DFT results

We ran r2SCAN+rVV10 on H4NaO8PS [No. 4] (remark: without LO-TO splitting) and found that its highest optical phonon frequency at Γ is 3150 1/cm.